Simulation summary

Calculations on the neutral point defect Cu<sub>i</sub> in hexagonal KCuS (space group P6<sub>3</sub>/mmc) (24-atom cell) with DFT (PBEsol) yield a net spin moment of the cell of 0.918 μB and a largest spin moment on one atom of 0.131 μB. Calculations on the (001) tetragonal FePt<sub>2</sub> surface (space group I4<sub>1</sub>/amd) (11.5 Å film) with HISS (remark: doubtful: it includes the strain energy of another functional's geometry) yield a surface energy of 2.17 J/m2. Calculations on Ti3Fe2In (space group P4/mmm) with r2SCAN meta-GGA yield a density of states within about 0.4 eV of the Fermi level of 0.599 states/eV per atom. With DFT (PBEsol), we obtain for cubic Sr<sub>2</sub>CoVO<sub>6</sub> (space group Fm-3m) a shear modulus (Hill average) of 105.3 GPa, a Young's modulus (Hill average) of 267.4 GPa, an elastic constant C11 of 309.3 GPa, an elastic constant C12 of 135.9 GPa, an elastic constant C44 of 119.9 GPa and a Poisson's ratio (Hill average) of 0.270. With HSE06 hybrid DFT, we obtain for tetragonal CrCo<sub>5</sub>Al<sub>4</sub> (space group P4/mmm) a magnetic moment of 0.38 μB/atom. Calculations on the neutral point defect V<sub>N</sub> (site 6 of 8) in rhombohedral YSc<sub>6</sub>InN<sub>8</sub> (space group R3m) (48-atom cell) with HSE06 hybrid DFT yield a calculated widest gap near the Fermi level of 0.785 eV and a calculated gap between filled and empty levels of 0.000 eV. With vdW-DF2, we obtain for tetragonal NbV<sub>4</sub>W<sub>5</sub> (space group P4/mmm) a calculated band gap of 0.00 eV. With r2SCAN meta-GGA, we obtain for tetragonal FeNi<sub>6</sub>Ga (space group P4/mmm) a lattice constant a of 3.533 Å and a lattice constant c of 7.035 Å. Calculations on the (10-11) rhombohedral Ir<sub>3</sub>Rh<sub>3</sub>Pt surface (space group R-3) (11.2 Å film) with r2SCAN meta-GGA yield a work function of 4.84 eV. Calculations on the point defect Mn<sub>Fe</sub> (12-fold site) in tetragonal Fe<sub>5</sub>GaP (space group P4/mmm) (1 in 20) with DFT (PBEsol) yield a density of states within about 0.4 eV of the Fermi level of 0.822 states/eV per atom, a spin polarisation near the Fermi level of -54.97 %, a net spin moment of the cell of 40.53 μB and a largest spin moment on one atom of 2.652 μB. With r2SCAN meta-GGA, we obtain for rhombohedral CaLa<sub>2</sub>RhO<sub>6</sub> (space group R-3) a formation energy of -2.78 eV/atom. With r2SCAN meta-GGA, we obtain for the neutral point defect Sr<sub>Mg</sub> (8-fold site) in tetragonal Sr<sub>4</sub>Mg<sub>3</sub>Al (space group P4/mmm) (32-atom cell) a mean outward shift of the defect site's first shell of neighbours of 0.189 Å and a largest shift of a host atom of 0.239 Å.